Calculated properties

Mo3Mn3Ir3Si2Ge (Imm2) / SOGGA (remark: doubtful) / volume: 13 Å³ per atom
Pb<sub>2</sub>SnCGe<sub>2</sub> (No. 119) / HSE / volume: 26 Å³ per atom
SnScTe (No. 129), +0.5% biaxial strain in the (001) plane / LDA / volume: 24 Å³ per atom
ScHfW4 (F-43m) / PET-OMAD-S (machine-learned potential) / volume: 18 Å³ per atom